Calculated properties

HgCu$_2$SiSTe$_3$ in Cm, substitutional antimony impurity at the tellurium site (SbTe) (site 1 of 2), 1 of 12 replaced | PET-OMat-S+D3(BJ) (machine-learned potential) | substitution energy: 0.65 eV
stannite copper cobalt tin selenide, substitutional germanium impurity at the tin site (GeSn), 1 of 4 replaced | N12 | substitution energy: 0.28 eV
Cs2NaFeCl6 in I4/mmm, S substituting for Cl, 1 in 18 | hybrid DFT (HSE06) | substitution energy: 3.10 eV
BiLuO$_4$ in C2/c, substitutional sulfur impurity at the oxygen site (SO) (3-fold site), 1 of 16 replaced | DFT (r2SCAN) | substitution energy: 3.21 eV
tantalum monoarsenide (TaAs) in I4$_1$md, substitutional bismuth impurity at the arsenic site (BiAs), 1 of 18 replaced | PET-OMat-S (machine-learned potential) | substitution energy: 3.00 eV
beta-InSe in P63/mmc, Ga substituting for In, 1 in 16 | LAK (remark: doubtful: it includes the strain energy of another functional's geometry) | substitution energy: 0.21 eV
AlIrV$_6$ in Pm$\bar{3}$, substitutional ruthenium impurity at the iridium site (Ru$_{\mathrm{Ir}}$), 1 of 4 replaced | DFT (r2SCAN) | substitution energy: 0.99 eV
dicadmium stannate (Cd$_2$SnO$_4$) in Pbam, substitutional selenium impurity at the cadmium site (SeCd), 1 of 8 replaced | DFT (r2SCAN) | substitution energy: 4.07 eV
Al$_4$Cu$_3$PdLa$_2$ in C222, substitutional iron impurity at the copper site (FeCu) (4-fold site), 1 of 9 replaced | SevenNet-0 (machine-learned potential) | substitution energy: 0.34 eV
GaTi$_3$C in R$\bar{3}$m, substitutional aluminum impurity at the gallium site (AlGa), 1 of 7 replaced | hybrid DFT (HSE06) | substitution energy: 0.16 eV
chalcopyrite magnesium germanium diphosphide, substitutional indium impurity at the magnesium site (InMg), 1 of 10 replaced | MACE-MPA-0 (machine-learned potential) | substitution energy: 1.17 eV
SnSi4C5 in P3m1, Sb substituting for Si (site 1 of 4), 1 in 16 | mBEEF (remark: doubtful: it includes the strain energy of another functional's geometry) | substitution energy: 4.39 eV
Hf4O in C2/c, W substituting for Hf (14-fold site), 1 in 24 | PET-MAD-S 1.6 (machine-learned potential) | substitution energy: 1.81 eV
Ni2GaO4 in I41/amd, Zn substituting for Ga, 1 in 4 | DFT (r2SCAN) | substitution energy: 1.57 eV
Ir$_4$Fe in C2/m, substitutional zinc impurity at the iron site (ZnFe), 1 of 6 replaced | optPBE-vdW (remark: doubtful: it includes the strain energy of another functional's geometry) | substitution energy: 0.15 eV
CsCl-type CoSc, substitutional tungsten impurity at the scandium site (WSc), 1 of 16 replaced | PET-OMat-S+D3(BJ) (machine-learned potential) | substitution energy: 0.92 eV
Fe3Al in Fm-3m, Mn substituting for Al, 1 in 8 | DFT (PBEsol) | substitution energy: 1.04 eV
AuZr in P4/mmm, substitutional platinum impurity at the gold site (PtAu), 1 of 16 replaced | r2SCAN+SOC (remark: doubtful: it includes the strain energy of another functional's geometry) | substitution energy: -0.75 eV
In$_3$YMg$_2$ in C2/m, substitutional tin impurity at the indium site (SnIn) (next to 4 In, 4 Mg and 4 Y), 1 of 18 replaced | DFT (PBEsol) | substitution energy: -0.31 eV
Ta$_2$CSeTe in P3m1, substitutional phosphorus impurity at the carbon site (PC), 1 of 7 replaced | DFT (LDA) (remark: doubtful: it includes the strain energy of another functional's geometry) | substitution energy: 0.41 eV
AlNbZrC in P6$_3$mc, substitutional molybdenum impurity at the niobium site (MoNb), 1 of 8 replaced | PET-MAD-S 1.6 (machine-learned potential) | substitution energy: 0.78 eV
theta-TaN in P-6m2, Ga substituting for Ta, 1 in 18 | hybrid DFT (HSE06) | substitution energy: 4.92 eV
La5CSe4 in I4, S substituting for Se, 1 in 12 | rev-vdW-DF2 (remark: doubtful: it includes the strain energy of another functional's geometry) | substitution energy: -0.59 eV
Pd9Au2Zn in P4/mmm, Pt substituting for Pd (site 2 of 4), 1 in 36 | r2SCAN+D3(BJ)-ATM (remark: doubtful: it includes the strain energy of another functional's geometry) | substitution energy: 0.11 eV
Cu$_2$AsO$_4$ in I4$_1$/amd, substitutional silicon impurity at the arsenic site (SiAs), 1 of 4 replaced | DFT (PBEsol) | substitution energy: -4.34 eV
In$_4$Mg$_7$Ca$_3$ in P$\bar{1}$, substitutional barium impurity at the calcium site (BaCa) (18-fold site), 1 of 6 replaced | DFT (PBEsol) | substitution energy: -0.11 eV
ZnPd$_4$Sc$_2$Y in R$\bar{3}$m, substitutional lithium impurity at the zinc site (LiZn), 1 of 4 replaced | hybrid DFT (HSE06) | substitution energy: 0.25 eV
Ca2Ni4InSb3 in C222, La substituting for Ca, 1 in 6 | DFT (PBEsol) | substitution energy: -0.88 eV
D019 Ti3Sn in P63/mmc, Ge substituting for Sn, 1 in 6 | DFT (r2SCAN) | substitution energy: -0.30 eV
Cu4In in C2/c, Mg substituting for In, 1 in 6 | hybrid DFT (HSE06) (remark: doubtful: it includes the strain energy of another functional's geometry) | substitution energy: -0.03 eV
SnGe in P$\bar{4}$m2, substitutional antimony impurity at the tin site (SbSn) (site 1 of 2), 1 of 16 replaced | hybrid DFT (HSE06) (remark: doubtful) | substitution energy: 0.31 eV
Zn$_4$STe$_3$ in Amm2, substitutional antimony impurity at the tellurium site (SbTe) (site 1 of 2), 1 of 12 replaced | r2SCAN+SOC (remark: doubtful: it includes the strain energy of another functional's geometry) | substitution energy: 1.52 eV